Simulation summary

Formula  Space group  Theory  Calculated largest energy gap near the Fermi level [eV]  Calculated HOMO-LUMO gap [eV]
calcium monophosphide  P$\bar{6}$2m  optB86b-vdW  0.366  0.366